With HSE06-D3//r2SCAN+rVV10, we obtain for BuPO3H2 adsorbed on amorphous SiO2 with 4.1 Si-CH3 per nm² (coverage 0.69 per nm², intact) (remark: not checked against measurements; one small patch, and a learned potential made the glass) an energy of adsorption, negative when adsorption is favorable of -1.06 eV.